DFT results

[PBEsol ΔSCF on r2SCAN geometries] molybdenite (MoS2) (P6_3/mmc, #194), Cl_S center, 2H polytype, at the measured lattice, charge +1, atom: Mo with 5 S at 2.39 to 2.40 Å and 1 Cl at 2.47 Å, 2.5 Å from the defect (remark: such values missed their lab check, which had only other elements): Mo 3d XPS chemical shift relative to the defect-free host = 0.58 eV